First-principles data

Formula & Space group & Theory & Remark & Result \\
\hline
Y$_{3}$Ru$_{2}$Ga$_{3}$ & Cmcm, #63 & DFT-r2SCAN & - & plasma frequency 2.29 eV; rms Fermi velocity 2.73 ×10⁵ m/s; resistivity times mean free path 27.3 ×10⁻¹⁶ Ω m²; lowest plasma frequency 2.08 eV; highest plasma frequency 2.42 eV; resistivity times mean free path along best axis 25.4 ×10⁻¹⁶ Ω m² \\
Ir$_{2}$Zn$_{5}$Ga & Immm, #71 & DFT-r2SCAN & - & unscreened plasma energy of free electrons 5.07 eV; least unscreened plasma energy over polarisations 3.43 eV; lowest plasmon 16.04 eV; plasmonic quality −ε1/ε2 at 633 nm 0.15; sunlight absorbed by an opaque piece 43 %; daylight through a 10 nm film 32 % \\
pyrite-type MgSe$_{2}$ & Pa-3, #205 & DFT-r2SCAN & - & shear modulus 33.6 GPa; Young's modulus 83.7 GPa; Poisson ratio 0.25; density 4.46 g/cm³; hydrostatic bulk modulus 54.9 GPa; universal anisotropy index 0.00 \\
Ca$_{2}$Mg$_{2}$As$_{3}$ & C2/m, #12 & r2SCAN+SOC & - & valence spin splitting 0.00 meV; valence spin splitting coefficient α 0.00 eV Å; conduction spin splitting 0.00 meV; conduction spin splitting coefficient α 0.00 eV Å \\
Cs$_{3}$RbRu$_{2}$O$_{8}$ & P-3m1, #164 & DFT-r2SCAN & - & magnetic moment 0.00 μB/atom \\
Ge$_{3}$SbSe$_{6}$ & P2$_{1}$/m, #11 & r2SCAN+rVV10 & - & density 5.35 g/cm³ \\
Am4S7 & P-42m & DFT-r2SCAN & - & site moments (Am) 5.95 μB \\
Ti$_{4}$AlPN$_{2}$ & P-6m2, #187 & DFT-r2SCAN & - & formation energy -1.41 eV/atom \\
La$_{6}$AsS$_{5}$ & C2/m, #12 & r2SCAN+rVV10 & metallic, and in good metals electrons carry most of the heat & bulk over shear modulus 1.90; longitudinal sound speed 5.02 km/s; transverse sound speed 2.79 km/s; mean sound speed 3.11 km/s; Debye temperature 313 K; minimum lattice thermal conductivity 0.67 W/(m K) \\
Sc6RhBi2 & P-62m & DFT-r2SCAN & - & shear modulus 40.2 GPa; Young's modulus 102 GPa; Poisson ratio 0.27; density 6.27 g/cm³; hydrostatic bulk modulus 74.2 GPa; universal anisotropy index 0.13 \\
La$_{4}$SiPBr$_{2}$ & P2/m, #10 & r2SCAN+rVV10 & - & interband ε2 (3 eV) 7.6; interband ε2 (5 eV) 5.1 \\
Y2Zn16Al & R3m & DFT-r2SCAN & - & mean interband ε2 from 800 to 2500 nm 45 \\